Calculations on monoclinic Ba$_5$RhI$_5$ (barium rhodium iodide) (C2/m, no. 12) with r²SCAN+rVV10 yield a minimum Ba–Rh interatomic distance of 2.90 angstrom and a minimum Ba–I interatomic distance of 3.43 angstrom.

Calculations on RbCdClF2 (P4mm) with r²SCAN yield a minimum Cd–F interatomic distance of 2.22 angstrom, a minimum Cd–Cl interatomic distance of 2.49 angstrom and a minimum Rb–F interatomic distance of 2.81 angstrom.